formula	functional	unrelaxed work of separation [J/m²]	spacing [Å]	work function of the contact [eV]	change of vacuum level on adding the sheet [eV]
ZrSiSe/ML GeS contact	r2SCAN+rVV10	0.319	3.163	4.877	-0.114